Simulation summary

gas-phase dissociative electron attachment e⁻ + TeCl(SMe) → TeCl⁻ + SMe by r2SCAN-D4//ωB97X-D3(BJ) (remark: not checked against measurements) => thermodynamic threshold energy at 0 K -0.03 eV